formula, space group, functional, resistivity from phonons at 300 K (in the basal plane) [μΩ cm], resistivity from phonons at 300 K (along c) [μΩ cm], electron-phonon coupling constant λ, electrons' mean free path at 300 K [nm], measured
C40 TaSi2, P6422, DFT-r2SCAN, 38.02, 21.00, 0.389, 8.253, "resistivity 40.1 μΩ cm (CrSi2 type, single crystal, in the basal plane, 298 K), resistivity 20.2 μΩ cm (single crystal, along c, 293 K)"